DFT results

formula  space group  case  method  remark  result
B1 InAs  -  -  HSE06  -  DOS within ~0.2 eV of E_F 0.490 states/eV per atom; Fermi-surface average of v_F 8.848 10⁵ m/s
HgO  P63mc  on the lattice of CdO  PBEsol  -  DOS within ~0.2 eV of E_F 0.100 states/eV per atom
Sb₄AlN₅  #119  -  r²SCAN  -  DOS within ~0.2 eV of E_F 0.359 states/eV per atom
LaInSi₂  #164  biaxial ε_∥ = -4.5%, (11-20) plane  r2SCAN+SOC  -  DOS within ~0.2 eV of E_F 0.307 states/eV per atom; E_strained − E_unstrained 37.81 meV per atom; avg. in-plane stress (+ = tension) -5.740 GPa
BaCa₄Cd  #123  biaxial ε_∥ = -1.5%, (001) plane  r²SCAN  -  DOS within ~0.2 eV of E_F 1.163 states/eV per atom; avg. in-plane stress (+ = tension) -0.321 GPa
PdAg₃  #221  -  r²SCAN  doubtful  DOS within ~0.2 eV of E_F 0.247 states/eV per atom
Rh2CuAl  P4/mmm  -  HSEsol  -  DOS within ~0.2 eV of E_F 0.601 states/eV per atom; Fermi-surface average of v_F 4.324 10⁵ m/s
Z-phase TaCrN  P4/nmm  +1.5% biaxial strain in the (001) plane  r2SCAN+rVV10  -  DOS within ~0.2 eV of E_F 0.366 states/eV per atom; E_strained − E_unstrained 11.94 meV per atom; avg. in-plane stress (+ = tension) 11.32 GPa